HSE06 run on AuNi2Sc [P4/mmm], neutral Sc on the Ni site (Sc_Ni), supercell of 32 atoms (remark: doubtful) finished: density of states within about 0.4 eV of the Fermi energy = 0.270 states/eV per atom
SevenNet-0 (machine-learned potential) run on InTi4MgN2 [P-6m2], (11-20) slab, film 7.6 angstroms in thickness finished: surface formation energy = 1.60 J m⁻²
PBEsol run on Na3Fr2I5 [C2/m], (010) slab, film 7.4 angstroms in thickness finished: EA = 2.19 eV
HSE12 run on Pt5NiAl9 [R3] finished: density of states within about 0.4 eV of the Fermi energy = 0.160 states/eV per atom, E_mix (ref. Al3Ni2 and Al3Pt2, both P-3m1) = 9.055 meV/atom